We ran HSE06 on r2SCAN+rVV10 geometries on a free-standing (10-10) film of 3 cation layers cut from hexagonal (P-3m1) La2O3 (indexed with a = 3.9 Å, b = 3.9 Å, c = 6.1 Å, no adsorbates) (remark: not checked against measurements) and found that its surface formation energy (mean of both faces) is 1.35 J/m2, its energy relative to the bulk hexagonal (P-3m1) phase is 669.7 meV per cation and its size of the vacuum-level shift from one face to the other is 0.01 eV.
When the nitrogen-decorated oxygen vacancy close to the a-Al2O3/bixbyite-In2O3(001) interface (d_int = 1.2 Å (in a-Al2O3, from interface #1)) is calculated with r²SCAN (remark: one site in one model; a lower structure may be missing; not checked against measurements), the nitrogen binding energy (positive when bound, relative to the free atom) for a charge-conserving reaction at q = +2 is 1.68 eV, the binding energy with respect to free atomic nitrogen (positive if bound) for EF at the valence band edge of bixbyite-type In2O3 is 2.26 eV, the nitrogen binding energy referenced to the isolated atom (Fermi energy at the center of the bixbyite In2O3 bandgap, positive if favorable) is 1.68 eV and the energy gain on capture of a neutral N atom from vacuum (Fermi level at the CBM of In2O3 in the bixbyite structure, positive if exothermic) is 2.67 eV.
We ran HSE06 on r2SCAN geometries on an O atom (bonded to 1 In and 2 Ga; 2.87 Å from the defect) at interstitial H (charge -1; as H on metal; nearest metals Ga at 1.6 Å, Ga at 2.3 Å, In at 2.5 Å, Ga at 3.0 Å and Ga at 3.2 Å) in amorphous InGaZnO4 (cooled at 270 K/ps) (remark: such values missed their lab check; a learned potential made the glass; usually not the lowest form at this charge) and found that its nuclear quadrupole coupling constant C_Q of ¹⁷O is 6.05 MHz.
We ran a collision-limit estimate on r2SCAN-D4//PBE0-D3(BJ) on the gas-phase reaction Rh(hfac)(cod) → Rh(cod) + hfac (cod: 1,5-cyclooctadiene, hfac: hexafluoroacetylacetonato) (remark: not checked against measurements) and found that its upper limit of log10 k∞ (k∞ in s⁻¹) at 200 °C is -29.9, its upper limit of log10 k∞ (k∞ in s⁻¹) at 300 °C is -20.8 and its upper limit of log10 k∞ (k∞ in s⁻¹) at 400 °C is -14.4.
When BH3* on Rh(111) at an acac precoverage of 1.9 nm⁻² (1.57 nm² cell, acac: acetylacetonate) is calculated with RPBE//rev-vdW-DF2 (remark: the same calculation in rev-vdW-DF2 missed its lab check on clean surfaces; the clean surface's cell may differ in width), the change in adsorption energy relative to the clean surface (positive = weaker binding) is 0.21 eV.
When Si substituting for one Al atom at a depth of 2.3 Å in Al-terminated θ-CuAl2(001) is calculated with r2SCAN+rVV10 on rescaled rev-vdW-DF2 geometries (remark: the same calculation in rev-vdW-DF2 missed its lab check on pure metals), the energy to replace one aluminum atom with silicon using the elemental solids as reservoirs is 0.62 eV and the solute segregation energy (zero at the corresponding site 4.7 Å deep, negative where this site is more stable) is 0.03 eV.
We ran r²SCAN on La on Zr's site next to interstitial H in monoclinic ZrO2 in P21/c (charge -2, C1 symmetry, local vibrational mode: the 2nd highest of 3) and found that its fraction of the mode's kinetic energy localized on the defect's H atom is 0.96.
We ran ωB97X-D3(BJ) on gaseous AsH(tBu)⁻ (singlet, anion of: (tert-butyl)hydridoarsenic) and found that its ZPE correction is 3.476 eV.